Calculated properties

## Cu3Pd3Sb2 (copper palladium antimonide) (#119)
MACE-MPA-0 (machine-learned potential) results
volume: 15.7 Å³ per atom